Simulation summary

We ran rev-vdW-DF2 on dissociation of adsorbed cyclo[CH<sub>2</sub>CH<sub>2</sub>CH<sub>2</sub>CH<sub>2</sub>CH<sub>2</sub>CH<sub>2</sub>CH<sub>2</sub>CH<sub>2</sub>] into cyclo[CH<sub>2</sub>CH<sub>2</sub>CH<sub>2</sub>CH<sub>2</sub>CH<sub>2</sub>CH<sub>2</sub>CH<sub>2</sub>CH]* and H* on Rh(100) (remark: this method missed its lab check) and found that its forward activation barrier from the adsorbed reactant is 0.46 eV and its apparent activation energy relative to the gas-phase reactant is -0.40 eV. When CH<sub>3</sub>OH* → CH<sub>3</sub>* + OH* on CO/Ru(0001) (CO precoverage = 9.8 nm⁻²) (1.02 nm² cell) is calculated with RPBE//rev-vdW-DF2 (remark: the barrier may be too high, as the path starts above the reactants' lowest state), the forward activation barrier from the adsorbed reactant is 2.13 eV, the E<sub>TS</sub> − E(separately adsorbed products) is 2.07 eV, the apparent activation energy relative to the gas-phase reactant is 2.21 eV and the difference in gas-referenced transition-state energy between the covered and clean surfaces (covered − clean) is 0.51 eV. We ran r2SCAN+rVV10//rev-vdW-DF2 on the reaction HCOOH* → HCOO* + H* on Ir(111) precovered with 7.8 Cl per nm² (1.03 nm² cell) (remark: the same calculation in rev-vdW-DF2 missed its lab check on clean surfaces' barriers; the search may have missed a lower arrangement of the layer) and found that its forward activation barrier from the adsorbed reactant is 0.95 eV, its E<sub>TS</sub> − E(separately adsorbed products) is 0.94 eV and its apparent activation energy relative to the gas-phase reactant is 0.60 eV.